Computed values

[PBEsol] tetragonal MnPd₉Ni₂ (No. 123), neutral Mn on the Ni site (Mn_Ni), 48 atoms per supercell: density of states within about 0.4 eV of the Fermi level = 1.327 states/eV per atom, spin polarisation near the Fermi level = -20.84 %, net spin moment of the cell = 33.89 μB, largest spin moment on one atom = 3.905 μB
[HSE06] Sc2GeS (R-3m), N substituting for S, 1 in 7: density of states within about 0.4 eV of the Fermi level = 0.283 states/eV per atom
[r2SCAN] rhombohedral AuInO₂ (No. 166), neutral In on the Au site (In_Au), 28 atoms per supercell: density of states within about 0.4 eV of the Fermi level = 0.055 states/eV per atom
[v2-sregTM] orthorhombic Mg₅Sc₃ (No. 65): density of states within about 0.4 eV of the Fermi level = 0.850 states/eV per atom